[DFT (r2SCAN)] Ba3PaRu2O9 [P-3m1]: shortest Ru–O bond length = 2.03 Å, shortest Pa–O bond length = 2.16 Å, shortest Ba–O bond length = 2.79 Å
[DFT (r2SCAN)] monoclinic Mg3Co2In7 [C2/c]: shortest Co–In bond length = 2.58 Å, shortest Mg–Co bond length = 2.77 Å
[DFT (r2SCAN)] orthorhombic VNi3Pd2 [Cmmm]: shortest V–Ni bond length = 2.51 Å, shortest Ni–Pd bond length = 2.53 Å
[r2SCAN+rVV10] monoclinic Sr2Pd2Bi [C2/c]: closest Pd–Pd contact distance = 2.74 Å, shortest Pd–Bi bond length = 2.83 Å, shortest Sr–Pd bond length = 3.12 Å
[DFT (r2SCAN)] trigonal CaNpTiO6 [P-31c]: shortest Ti–O bond length = 1.97 Å, shortest Np–O bond length = 2.06 Å, shortest Ca–O bond length = 2.40 Å
[r2SCAN+rVV10] monoclinic Na2ErScTe4 [P2/m]: shortest Sc–Te bond length = 2.96 Å, shortest Er–Te bond length = 3.03 Å, shortest Na–Te bond length = 3.16 Å
[DFT (r2SCAN)] Li4Pd3Si [R32]: shortest Pd–Si bond length = 2.38 Å, shortest Li–Pd bond length = 2.56 Å, closest Li–Li contact distance = 2.60 Å
[DFT (r2SCAN)] cubic Ag2Ir2O7 [Fd-3m]: shortest Ir–O bond length = 1.93 Å, shortest Ag–O bond length = 2.18 Å